First-principles data

## MnOsIrGa (F-43m)
PBEsol with spin-orbit coupling, self-consistent results
self-consistent PBEsol magnetocrystalline anisotropy constant K: 12.41 MJ/m³
E_MCA per magnetic atom (self-consistent PBEsol+SOC): 4.217 meV

## trigonal LaH2I (P-3m1)
r²SCAN+rVV10 results
formation enthalpy: -1.12 eV atom⁻¹

## tetragonal K4IrO4 (I4/m)
r2SCAN results
largest atomic magnetic moment: 1.17 Bohr magnetons
volume magnetization μ_0M: 0.00 T
E(lowest non-FM order) − E(FM): -5 meV per magnetic atom

## Co2VO4 (I41/amd)
r²SCAN+U results
formation enthalpy: -1.76 eV atom⁻¹

## monoclinic MgFeF6 (C2/c)
r²SCAN+U results
theoretical specific capacity for lithium insertion: 133 mAh/g
average voltage V_ave on Li uptake: 6.62 V

## monoclinic Zr2F7 (P2_1/m)
PBE results
formation enthalpy: -3.55 eV atom⁻¹

## hexagonal Lu3NiPd2Ga3 (P-62m)
r2SCAN results
modulus of rigidity: 34 GPa
Young's modulus of elasticity: 92 GPa

## rhombohedral ZnAlPS (R3)
r2SCAN results
formation enthalpy: -0.72 eV atom⁻¹